{"compound": "(111) surface of iridium with 25% of its fcc hollows occupied by oxygen in a 2×2 superstructure", "system": "surface Ir atom (bonded to 9 Ir, and to F of the adsorbate; 1.2 Å below the adsorbate-free surface's top heavy atom; one of 2 alike) beside intact adsorbed TaF5, surface coverage 0.98 nm⁻²", "method": "r2SCAN+rVV10", "remark": "a bond of the surface opens", "d_min(Ir–Ir) [Å]": 2.66, "longest Ir–Ir bond length [Å]": 2.75, "surface–adsorbate Ir–F bond length [Å]": 2.09}